DFT results

When the product complex of the gas-phase ligand exchange RuOF4 + Zn(C2H5)2 → RuO(C2H5)F3 + Zn(C2H5)F (singlet) is calculated with ωB97X-D3(BJ), the Zn–F distance (bond formed in the reaction) is 2.02 Å and the Mayer bond index of the Zn-F bond that the reaction creates is 0.28.